| Formula | Space group | Method | Result |
|---|---|---|---|
| Ba2NdAlO5 | P21, no. 4 | r2SCAN | per-atom electron population of the occupied O(2p) states 5.2; centre of gravity of the occupied O 2p states with respect to the top of the valence band -1.35 eV |
| K2Hg2TeO6 | C2/m, no. 12 | r2SCAN | per-atom electron population of the occupied K(3p) states 6.0; centre of gravity of the occupied K 3p states with respect to the top of the valence band -12.59 eV; per-atom electron population of the occupied Hg(5d) states 9.9; centre of gravity of the occupied Hg 5d states with respect to the top of the valence band -5.46 eV; per-atom electron population of the occupied Te(5s) states 0.7; centre of gravity of the occupied Te 5s states with respect to the top of the valence band -9.53 eV |
| Rb2EuCl5 | Pnma, no. 62 | r2SCAN+rVV10 | per-atom electron population of the occupied Rb(4p) states 6.0; centre of gravity of the occupied Rb 4p states with respect to the top of the valence band -8.24 eV; per-atom electron population of the occupied Eu(5d) states 1.7; per-atom electron population of the occupied Eu(4f) states 6.3; centre of gravity of the occupied Eu 4f states with respect to the top of the valence band -0.98 eV; per-atom electron population of the occupied Cl(3p) states 5.5 |
| RbLiPbF6 | P-31c, no. 163 | r2SCAN | per-atom electron population of the occupied F(2p) states 5.6; centre of gravity of the occupied F 2p states with respect to the top of the valence band -0.81 eV |
| Eu2SnBr6 | R-3m, no. 166 | r2SCAN+rVV10 | per-atom electron population of the occupied Eu(5d) states 1.2; per-atom electron population of the occupied Eu(4f) states 7.0; occupied Eu 4f band center relative to the Fermi level -0.20 eV; per-atom electron population of the occupied Sn(5s) states 2.0; occupied Sn 5s band center relative to the Fermi level -7.12 eV; per-atom electron population of the occupied Sn(5p) states 1.4 |
| Pd5PtSn2 | Pbam, no. 55 | r2SCAN | per-atom electron population of the occupied Sn(5p) states 2.4; occupied Sn 5p band center relative to the Fermi level -4.35 eV |
| Li4V3(CO3)6 | P-1 | r2SCAN+U | per-atom electron population of the occupied V(3d) states 3.2; occupied V 3d band center relative to the Fermi level -2.51 eV; per-atom electron population of the occupied C(2p) states 1.4; occupied C 2p band center relative to the Fermi level -8.73 eV; per-atom electron population of the occupied O(2p) states 4.8; occupied O 2p band center relative to the Fermi level -5.91 eV |
| Pt3Ag | R-3m, no. 166 | r2SCAN | per-atom electron population of the occupied Pt(5d) states 9.0; occupied Pt 5d band center relative to the Fermi level -3.16 eV; per-atom electron population of the occupied Ag(4d) states 9.8; occupied Ag 4d band center relative to the Fermi level -4.50 eV |
| Y3CuAl5 | P-62m | r2SCAN | per-atom electron population of the occupied Y(4d) states 2.2; occupied Y 4d band center relative to the Fermi level -2.08 eV; per-atom electron population of the occupied Cu(3d) states 9.7; occupied Cu 3d band center relative to the Fermi level -3.74 eV; per-atom electron population of the occupied Al(3p) states 2.3; occupied Al 3p band center relative to the Fermi level -2.75 eV |
| Hg2V2O7 | Pnma, no. 62 | r2SCAN | per-atom electron population of the occupied Hg(5d) states 9.8; centre of gravity of the occupied Hg 5d states with respect to the top of the valence band -4.88 eV; per-atom electron population of the occupied V(3d) states 2.9; centre of gravity of the occupied V 3d states with respect to the top of the valence band -3.56 eV; per-atom electron population of the occupied O(2p) states 4.8; centre of gravity of the occupied O 2p states with respect to the top of the valence band -2.71 eV |
| Y4SiTe2Se | P2/m | r2SCAN+rVV10 | per-atom electron population of the occupied Te(5p) states 4.6; occupied Te 5p band center relative to the Fermi level -4.07 eV; per-atom electron population of the occupied Se(4p) states 4.6; occupied Se 4p band center relative to the Fermi level -4.99 eV |
| Ti3NbMn2 | P4/mmm, no. 123 | r2SCAN | per-atom electron population of the occupied Ti(3d) states 2.9; occupied Ti 3d band center relative to the Fermi level -1.64 eV; per-atom electron population of the occupied Nb(4d) states 4.5; occupied Nb 4d band center relative to the Fermi level -1.62 eV; per-atom electron population of the occupied Mn(3d) states 6.0; occupied Mn 3d band center relative to the Fermi level -1.62 eV |